Calculated properties

ordered Mg$_{0.25}$Zn$_{0.75}$Co [P4/mmm, tetragonal] was studied in PBEsol (remark: without LO-TO splitting), where its highest phonon wavenumber at q = 0 (without LO–TO splitting) equals 356 cm^-1. Nb$_{3}$ScYC$_{4}$ [Cm, monoclinic] (+1.2% (001) biaxial strain) was studied in PBEsol, where its N(E) within ~0.2 eV of E$_{F}$ equals 0.366 states/eV per atom, its elastic strain energy equals 5.284 meV/atom and its average in-plane normal stress (+ tensile, − compressive) equals 5.199 GPa. Zr$_{2}$CuSb$_{3}$ [P$\bar{4}$m2, tetragonal] (-1% (001) biaxial strain) was studied in PBEsol, where its N(E) within ~0.2 eV of E$_{F}$ equals 0.612 states/eV per atom, its elastic strain energy equals 2.474 meV/atom and its average in-plane normal stress (+ tensile, − compressive) equals -1.723 GPa. Pt$_{2}$MnSc [P4/mmm, tetragonal] (-2.4% (001) biaxial strain) was studied in PBEsol, where its out-of-plane strain ε$_{⊥}$ for the (001) orientation equals 2.402 %. Within SevenNet-l3i5 (machine-learned potential), Zr4O2SbS [P-6m2] (remark: doubtful: it relaxed to a cell whose proportions differ from the given one's by over 8%) is found to have a lowest zone-centre optic mode frequency (negative when imaginary) of 63.50 cm^-1. SnPbCd2Br4I4 [P-1] (+2.25% biaxial strain in the (100) plane, other dimensions held) was studied in r2SCAN+rVV10, where its harmonic mean of the directional hole effective masses equals 1.214 m_e, its elastic strain energy equals 4.078 meV/atom and its average in-plane normal stress (+ tensile, − compressive) equals 0.760 GPa. Mn$_{2}$BeMgTe$_{4}$ [Cm, monoclinic] (+3% [010] uniaxial strain) was studied in r²SCAN, where its net magnetic moment μ equals 0.00 μB/atom. Within PBEsol, TaLuO$_{4}$ [Cmc2$_{1}$, orthorhombic] is found to have a CBM effective mass of 1.70 m_e. Pd$_{6}$SbTe$_{2}$ [I4mm, tetragonal] (-1% (001) biaxial strain) was studied in r²SCAN, where its unit cell dimension a equals 4.083 Å, its lattice constant c equals 20.55 Å, its mass density equals 9.845 g/cc, its average nearest-neighbor distance equals 2.701 Å, its min. Sb–1NN distance equals 2.797 Å and its longest Sb–neighbour distance in the first coordination sphere equals 2.888 Å. InGeS$_{3}$ [C2/m, monoclinic] was studied in rev-vdW-DF2, where its volume equals 22.8 Å3/atom. VMgO$_{3}$ [Cmcm, orthorhombic] (+0.8% (100) biaxial strain) was studied in TASK, where its net magnetic moment μ equals 0.20 μB/atom. HfTi4N5 [Immm] (-0.5% uniaxial strain along [010]) was studied in PET-OMat-S (machine-learned potential), where its volume equals 10.1 Å3/atom. Within PBEsol, ScCuRbF$_{6}$ [P312, trigonal] (remark: doubtful: the average over energy may be far from the value at the Fermi level itself, and can even change the other way) is found to have a N(E) within ~0.2 eV of E$_{F}$ of 0.614 states/eV per atom. AlHgY$_{2}$ [P4/mmm, tetragonal] was studied in PBEsol, where its volume equals 23.7 Å3/atom. Ga$_{2}$CuTe$_{4}$ [I$\bar{4}$2m, tetragonal] (relaxed from the Fmm2 structure) was studied in PBEsol, where its heat of formation equals -0.20 eV/atom. Within PBEsol, ordered Zn$_{0.5}$Cd$_{0.5}$GePAs [C2, monoclinic] is found to have a volume of 22.3 Å3/atom.